WC predicts that Ca$_{2}$F$_{3}$Cl (R3m, #160) (remark: doubtful: it includes the strain energy of another functional's geometry) has a ΔE$_{f}$ of -3.7 eV atom⁻¹. DFT (PBE) gives a thin film exposing the (110) face of titanium mononitride (around 8 Å in thickness) a lattice constant a of 3.005 Å, a lattice parameter b of 4.249 Å, a mean NN distance of 2.026 Å and a thickness t measured between outermost atomic centres of 5.926 Å. r2SCAN+D3(BJ) predicts that a sheet of GaTe (R3m) (2 layers) (remark: doubtful) has an electron affinity χ of 4.0 eV. revPBE+D3(BJ) gives the (11-20) surface of In2Al3P3As2 (R3m) (6.1 Å film) an electron affinity χ of 4.7 eV. DFT (PBEsol) predicts that Ba$_{3}$Ge$_{2}$(100) (P4$_{3}$2$_{1}$2, #96) (slab thickness = 12.5 Å) has a mean NN distance of 3.014 Å, a distance between the top and bottom atomic planes of the slab of 11.98 Å and a separation of the closest pair of atoms of 2.536 Å. DFT (PBE) predicts that the (100) surface of Mg2CaSn2S5 (I4/mmm) (8.0 Å film) has an electron affinity χ of 3.2 eV. PBE+D3(BJ) predicts that a two-dimensional structure of tantalum(IV) sulfide (R-3m, #166) (1 layer thick) has a mean NN distance of 2.472 Å, a thickness t measured between outermost atomic centres of 3.088 Å and a lattice constant a of 3.344 Å. DFT (PBEsol) gives tantalum(V) oxide(010) (Pmmn, #59) (slab thickness = 19.5 Å) a mean NN distance of 1.929 Å, a distance between the top and bottom atomic planes of the slab of 17.50 Å and a separation of the closest pair of atoms of 1.879 Å. r2SCAN+D3(BJ) predicts that a sheet of MoReS4 (Pm) (2 layers) has a near-Fermi-level density of states (DOS, window half-width ≈ 0.2 eV) of 0.517 states/eV per atom. PET-OMat-S (machine-learned potential) predicts that $\mathrm{Si_{Ca}}$ in MgCaF$_{4}$ (P4/mmm, #123) (1 out of 4) has a substitution energy E$_{sub}$ of 6.9 eV. rVV10 gives GeBiSbTe4 (R3m) a lattice constant a of 4.392 Å, a c of 42.01 Å, a ρ of 6.488 g/cm^3, a mean NN distance of 3.058 Å and a mean interlayer distance of 14.00 Å. PET-OMat-S+D3(BJ) (machine-learned potential) predicts that a neutral Se-on-S antisite in Sb2SSeTe (R3m) (35-atom cell, from the pure elements) has a defect formation enthalpy ΔH$_{f}$ of 0.2 eV. DFT (PBEsol) predicts that $\mathrm{N_{i}}^{0}$ in Al$_{2}$GaN$_{3}$ (P-3m1, #164) (24-atom cell, μ$_{i}$ = μ$_{i}$(pure element)) has a defect formation enthalpy ΔH$_{f}$ of 4.9 eV. DFT (PBEsol) predicts that ScInAl2O6 (R3) has a Debye temperature from elastic constants of 673.3 K. DFT-LDA predicts that Nb$_{2}$TaC$_{3}$(001) (I4/mmm, #139) (slab thickness = 13.4 Å) has a near-Fermi-level density of states (DOS, window half-width ≈ 0.2 eV) of 0.320 states/eV per atom. DFT (PBEsol) predicts that ordered AlAs$_{0.25}$Sb$_{0.75}$ (P-43m, #215) has a ρ of 4.138 g/cm^3, a mean NN distance of 2.563 Å, a lattice constant a of 6.036 Å and a mean separation ⟨d⟩ between aluminum and its 4 closest neighbors of 2.615 Å.